According to r2SCAN+rVV10, an isolated W adatom on the clean (010) surface of NiSi (space group Pnma, shortest axis b) (remark: the thin slab distorts; the surface is metastable, as it has a lower form) has a nearest Si neighbor distance at the minimum-energy binding site of 2.35 Å, a z$_{ad}$ − z$_{top}$(clean) at the lowest-energy site of 0.59 Å, a Bader charge at the most stable site of 0.07 e and an absolute Hirshfeld spin moment of the adatom at its most stable site of 0.00 μ_B.
According to r2SCAN+rVV10, an isolated F atom on bare Si(100) with tilted surface dimers in p(2×2) order has a nearest Si neighbor distance at the minimum-energy binding site of 1.61 Å, a z$_{ad}$ − z$_{top}$(clean) at the lowest-energy site of 1.20 Å, a Bader charge at the most stable site of -0.88 e and an absolute Hirshfeld spin moment of the adatom at its most stable site of 0.00 μ_B.